Task: estimate the DFT-HSE06 result for a manganese substitutional on gallium complexed with a nitrogen monovacancy in wurtzite GaN (charge +1, spin 2, about Cs symmetry, nucleus: Ga with 3 N at 1.93 to 1.95 Å, 3.26 Å from the atom with the most spin, mean of 2 alike).
Answer: ⁶⁹Ga quadrupolar coupling constant C_Q 41.7 MHz, quadrupole asymmetry parameter 0.15, net unpaired spin inside the atomic Voronoi polyhedron 0.021 electrons, integrated s spin density inside the atomic PAW sphere 0.003 electrons, spin-up minus spin-down p occupation in the atom's PAW sphere 0.006 electrons and d-projected spin magnetization within the atom's PAW sphere 0.001 electrons